Computed values

Si0.5Ge0.5(100), with OH on each dimer's Si and H on its Ge, on alternate sides of the row, etch step (*Ge)2(*GeH)Si(OH) + HF(g) + HF(g) → (*Ge)(*GeH)SiF(OH) + *GeH + HF(g) (HF breaking the Si-Ge back bond, with a second HF as the proton's relay), at the Si that starts bonded to O at 1.66, Ge at 2.39, Ge at 2.39 and Ge at 2.46 Å, whose 2.39 Å bond breaks, 1.22 nm² cell / RPBE//r2SCAN+rVV10 (remark: not checked against measurements; a better way to the gas may need less; one random arrangement of the alloy) / E_des of the gaseous product: 0.01 eV